Computed values

With r2SCAN meta-GGA, we obtain for SrIn4Ga3 in P4/mmm a near-Fermi-level density of states (DOS, window half-width ≈ 0.4 eV) of 0.315 states/eV per atom.

Calculations on a (010) film of Ca2PbSnO6 (about 12 Å thick (on the ordered crystal's own axes), with Se for the outermost O) with DFT (PBEsol) yield a mean nearest-neighbor separation of 2.127 Å, a thickness t measured between outermost atomic centres of 12.74 Å and a shortest interatomic distance between a substituted site and the remainder of the film of 2.552 Å.

Calculations on an InSn3(100) slab in I4/mmm (4.7 Å thick) with HISS (remark: doubtful) yield an electron work function of 4.60 eV.

With BEEF-vdW, we obtain for Ga-site Hg (Hg_Ga) (site 2 of 3) in In5Ga3Se5S3 in P3m1 (Hg doping level: 11.1%) (remark: doubtful) a M_tot per cell of 0.123 Bohr magnetons and a max. atomic spin moment ms of 0.011 Bohr magnetons.

In the lab, Co (P63/mmc) shows an ordered moment of 1.72 μB (for Co, 0 K, neutron diffraction). With MGGAC, we obtain for hcp Co in P63/mmc a near-Fermi-level density of states (DOS, window half-width ≈ 0.4 eV) of 0.878 states/eV per atom, a spin polarization around the Fermi energy of -68.63 % and a max. atomic spin moment ms of 1.847 Bohr magnetons.

Calculations on BeZn2TeSe2 in Cm with r2SCAN meta-GGA yield a K0 of 63 GPa.

With r2SCAN meta-GGA, we obtain for a neutral O interstitial in CoPdO3 in R-3 (40-atom cell) (remark: doubtful: a missing or small moment may come from starting with too little spin, or none) a near-Fermi-level density of states (DOS, window half-width ≈ 0.4 eV) of 0.627 states/eV per atom.

Calculations on a WMoCrC3(11-20) slab in P3m1 (5.7 Å thick) with HSEsol yield a near-Fermi-level density of states (DOS, window half-width ≈ 0.2 eV) of 0.380 states/eV per atom.

Calculations on a TaMo(110) slab in P4mm (6.8 Å thick) with HSE06 hybrid DFT yield an electron work function of 4.73 eV.

Calculations on the neutral Pb vacancy (V_Pb) in PbSe3 in Pnma (supercell of 32 atoms, under lead-rich conditions) with HSE06 hybrid DFT (remark: doubtful: it includes the strain energy of another functional's geometry) yield an E_f of 2.11 eV.

Calculations on CoCuC8N12 in Cmmm with PBEsol+SOC (remark: not the ground state; doubtful) yield a max. atomic spin moment ms of 0.976 Bohr magnetons.

With DFT-LDA, we obtain for IrRhCuSi in F-43m a near-Fermi-level density of states (DOS, window half-width ≈ 0.4 eV) of 0.427 states/eV per atom.

With r2SCAN meta-GGA, we obtain for a neutral Pt vacancy in RuPt in P4/mmm (32-atom cell) a mean outward NN displacement Δr around the defect of -0.060 Å and a maximum change in position of a host atom of 0.088 Å.

With DFT (PBEsol), we obtain for a Pd3Ag(311) slab in Pm-3m (10.6 Å thick) a specific surface energy of 1.79 J/m^2.

With DFT-LDA, we obtain for the neutral Ti vacancy (V_Ti) in BaCa2Ti2H14 in I4/mmm (38-atom host supercell) a calculated largest eigenvalue gap in the neighborhood of the Fermi level of 1.340 eV and a calculated energy gap between occupied and unoccupied states of 1.340 eV.

Calculations on a Li2NbO3(010) slab in C2/m (4.4 Å thick) with HSE06 hybrid DFT yield a calculated Eg^dir of 3.791 eV.